Simulation summary

Task: estimate the HISS result for Ga3NAsSb [Imm2].
Answer: theoretical band-gap energy 0.00 eV

Task: estimate the OFR2 result for a Zr(i)⁰ center in Zr7In [Fm-3m] (32 atoms per supercell).
Answer: electronic density of states near the Fermi level (within about 0.4 eV) 1.261 states/eV per atom

Task: estimate the r2SCAN+SOC result for a (110) slab of Pt4PdZn5 [P4/mmm] (8.0-Å-thick slab) (remark: doubtful: it includes the strain energy of another functional's geometry).
Answer: surface formation energy 1.77 J/m^2

Q: What does hybrid DFT (HSE06) give for a (11-20) slab of Cr2InCl6 [P-31m] (6.2-Å-thick slab)?
A: The theoretical band-gap energy is 0.86 eV.

Q: What does hybrid DFT (HSE06) give for hexagonal Pd2Ge?
A: The ΔEf is -0.73 eV atom⁻¹.

Task: estimate the PBEsol+U result for a (001) slab of Na4UO5 [I4/m] (9.2-Å-thick slab).
Answer: E_vac − E_CBM 1.32 eV

Q: What does DFT (PBEsol) give for Ta substituting for W (site 2 of 3) in W3MoCrN5 [P3m1] (1 in 12)?
A: The electronic density of states near the Fermi level (within about 0.4 eV) is 0.605 states/eV per atom.

Q: What does SOGGA give for NbWTi2C4 [C2/m]?
A: The theoretical band-gap energy is 0.00 eV.

Q: What does rVV10 give for Se36S17I [C2] (remark: doubtful: the moment doesn't fit the electron count, so bands are partly filled on this k-mesh)?
A: The largest local spin magnetic moment μ_spin is 0.117 μ_B.

Q: What does hybrid DFT (HSE06) give for the (110) surface of Ti4AuZn [P4/mmm] (8.5 Å film) (remark: doubtful: it includes the strain energy of another functional's geometry)?
A: The surface formation energy is 2.19 J/m^2.

Task: estimate the DFT (PBEsol) result for Ti3Ir2CoIn2Al [Amm2].
Answer: ρ_calc 10.02 g cm⁻³, mean distance to the closest neighbouring atom 2.558 Å, a-axis lattice constant 2.998 Å, lattice constant b 12.61 Å, lattice parameter c 7.392 Å and mean bond length at the In site for 12-fold coordination 2.875 Å

Q: What does optB88-vdW give for a Cl(i)⁰ center in WCl4 [C2/m] (40 atoms per supercell)?
A: The theoretical largest energy gap near the Fermi level is 0.346 eV and the theoretical HOMO-LUMO energy gap ΔEHL is 0.000 eV.